Si-Si bond-breaking attack of OH⁻(aq) on the Si(OH)3-SiH3 cluster model of silicon, no further explicit waters, etchant at 1 mol/L, associative path | ωB97M-V/C-PCM//B3LYP-D4 (remark: this method missed its lab check; with so few waters the separated reactants lie too high, so the etchant seems too reactive) | Gibbs energy of activation at 25 °C taken as the largest increase from the reactants or any preceding minimum 49.8 kJ/mol | common logarithm of the transition-state theory (TST) rate per bond per second in 1 molar etchant at 25 °C 4.1